First-principles data

a free-standing (010) film of 6 cation layers cut from polar orthorhombic (Pca21) ZrO2, polar axis c, with 2 H2O taken up on each face per 27 Å² cell by r²SCAN+rVV10 (remark: not checked against measurements; sensitive to the arrangement of H; the k-mesh can miss a band edge) => electron affinity (from the bulk band edge, mean of both faces) 2.82 eV
gallium nitride, complex of a Ge atom occupying a Ga lattice site and a Li atom occupying a Ga lattice site, charge -1, Cs symmetry, local vibrational mode: the 5th highest of 8, mainly a stretch of N-Li, in a phonon gap by r2SCAN meta-GGA (remark: its lab check passed, but had no case like this) => harmonic wavenumber 476 cm-1, harmonic wavenumber (⁶Li in place of ⁷Li at the defect's Li) 487 cm-1, harmonic wavenumber (¹⁵N in place of ¹⁴N at an N 2.08 Å from the defect's Li) 469 cm-1
beta-silicon nitride, In atom occupying a Si lattice site, chemical potentials referenced to the elemental phases by r²SCAN with HSE06 band edges (remark: not converged with the cell's size; not checked against measurements) => formation energy with Fermi level in mid gap 4.00 eV, most stable charge with Fermi level in mid gap -1 e
O vacancy near the SiO₂/4H-SiC(112̄0) interface, distance to interface 2 = 0.6 Å, in a-SiO₂, nearest neighbors 1 × C, 1 × Si by HSE06 hybrid DFT (remark: one site in one model; shallow levels aren't counted) => stable charge with the Fermi level at the VBM of 4H-SiC 1 e, stable charge with the Fermi level at the CBM of 4H-SiC 0.00 e
non-crystalline In₂O₃, In atom (neighbours O at 2.06, 2.10, 2.17, 2.20 and 2.44 Å; nearest metal In at 3.29 Å; 1.91 Å from the defect) at an O vacancy (charge +1; the missing O was bonded to 4 In; nearest metals In at 1.9 Å, In at 2.2 Å, In at 2.3 Å, In at 2.6 Å and In at 3.6 Å) by r2SCAN meta-GGA (remark: not checked against measurements; a learned potential made the glass; it may ionize in a larger cell; this method's Ga and In couplings were 30 to 70% too small in two measured radicals; the isotropic part lacks core polarization; this form is never the stable one in HSE06) => isotropic ¹¹⁵In hyperfine coupling 775 MHz, principal ¹¹⁵In hyperfine value (smallest in size) 751 MHz, principal ¹¹⁵In hyperfine value (middle in size) 752 MHz, principal ¹¹⁵In hyperfine value (largest in size) 823 MHz
tungsten disilicide in I4/mmm, #139, Ag diffusing interstitially by optB86b-vdW on r²SCAN geometries (remark: not checked against measurements; may not be converged with the cell's size) => solution energy at the highest saddle (against bulk Ag) 9.38 eV
antipolar orthorhombic (Pbca) ZrO2 with Ca on 3.12% of the cation sites and compensating vacancies on 1.56% of the O sites, clamped to the polar phase's (111) plane at -2% biaxial strain, in its own lowest orientation, one quasi-random Zr31CaO63 cell by r²SCAN+rVV10 (remark: not checked against measurements) => shortest edge of the pseudocubic cell 5.010 Å, middle edge of the pseudocubic cell 5.072 Å, longest edge of the pseudocubic cell 5.229 Å
clean TiN(100) surface, C atom (bonded to 3 H and C) of intact adsorbed acetic acid, adsorbate coverage of 0.86 per nm² by r²SCAN+rVV10 => bond length C-H 1.09 Å, bond length C-C 1.49 Å, height above the adsorbate-free surface's top heavy atom 4.4 Å